Computed values

| crystal | symmetry | case | theory | surface formation energy [J/m^2] |
|---|---|---|---|---|
| CoNiSi(1 1 0) surface | Pnma | 7.3 Å thin film | PET-OMat-S (machine-learned potential) | 2.31 |